Calculated properties

Within MACE-MPA-0 (machine-learned potential), BiInZnNi (space group No. 156) is found to have a formation energy per atom of -0.06 eV per atom.
A free-standing 2D crystal of Hf₆Te₅SeS₆ was studied in PBEsol, where its formation energy per atom equals -1.22 eV per atom.
IrO2 (space group P42/mnm) was studied in r²SCAN+rVV10, where its formation energy per atom equals -0.98 eV per atom. As measured, IrO2 (P42/mnm) has a formation enthalpy of -241.5 kJ/mol (298 K).
Within PBE+D3(BJ), a free-standing 2D crystal of SnTiZr₂N₄Cl₄ (space group No. 42) (layer count 1) is found to have a formation energy per atom of -1.32 eV per atom.
GaAl₂InO₆ (space group No. 146) was studied in PBEsol, where its formation energy per atom equals -2.43 eV per atom.
PbSiGe₆ (space group No. 38) was studied in PBE, where its formation energy per atom equals 0.13 eV per atom.
Within PBE+D3(BJ), Te7Se5 (space group P1) is found to have a formation energy per atom of 0.00 eV per atom.
FePTe3 (space group C2/m) was studied in r²SCAN (remark: doubtful: it includes the strain energy of another functional's geometry), where its formation energy per atom equals 0.09 eV per atom.
Within SevenNet-l3i5 (machine-learned potential), Al₃Ga₂ (space group No. 12) is found to have a formation energy per atom of 0.02 eV per atom.
Within r²SCAN, Hg₂CdTe₃ (space group No. 156) is found to have a formation energy per atom of -0.31 eV per atom.
Within PBEsol, TiZrN₂ (space group No. 187) is found to have a formation energy per atom of -1.83 eV per atom.
Ti₂FeS₄ (space group No. 12) was studied in RPBE (remark: doubtful: it includes the strain energy of another functional's geometry), where its formation energy per atom equals -0.93 eV per atom.
Within PBEsol, ThCr2Si2-type Zn₂BaP₂ is found to have a formation energy per atom of -0.70 eV per atom.
Within PBE+D3(BJ), a sheet of BiSbSeTe2 (space group C2/m) (1 layer) is found to have a formation energy per atom of -0.16 eV per atom.
Within PBE, Na2Li4InSb (space group R-3m) (remark: doubtful: it includes the strain energy of another functional's geometry) is found to have a formation energy per atom of -0.36 eV per atom.
Within r²SCAN+rVV10, Hf₂WNbO₈ (space group No. 6) (remark: doubtful: it includes the strain energy of another functional's geometry) is found to have a formation energy per atom of -3.06 eV per atom.
niobium monocarbide (NbC) (space group No. 194) was studied in MACE-MPA-0 (machine-learned potential), where its formation energy per atom equals -0.48 eV per atom. As measured, NbC (NaCl type, Fm-3m) has a formation enthalpy of -139.8 kJ/mol.
Within PBE+D3(BJ), Cs2InBiBr5Cl (space group I4mm) (remark: doubtful: it includes the strain energy of another functional's geometry) is found to have a formation energy per atom of -1.43 eV per atom.
Within PBE, Ga₂In₃Te₃Se₂ (space group No. 12) is found to have a formation energy per atom of -0.31 eV per atom.
A free-standing 2D crystal of γ-indium monoselenide (space group No. 160) (layer count 1) was studied in PBE+D3(BJ), where its formation energy per atom equals -0.41 eV per atom.
Within PET-MAD-S 1.6 (machine-learned potential), Pb8Se3STe4 (space group I4/mmm) is found to have a formation energy per atom of -0.56 eV per atom.
β-iron monoboride was studied in PBE (remark: doubtful: it includes the strain energy of another functional's geometry), where its formation energy per atom equals -0.37 eV per atom. In experiments on it, the formation enthalpy is -71.13 kJ/mol (298 K).
Within PET-OMat-S (machine-learned potential), Pt₂SSe₃ (space group No. 10) (remark: doubtful: it includes the strain energy of another functional's geometry) is found to have a formation energy per atom of -0.38 eV per atom.
Within vdW-DF2, NiCo₂ (space group No. 164) (remark: doubtful: it includes the strain energy of another functional's geometry) is found to have a formation energy per atom of 0.11 eV per atom.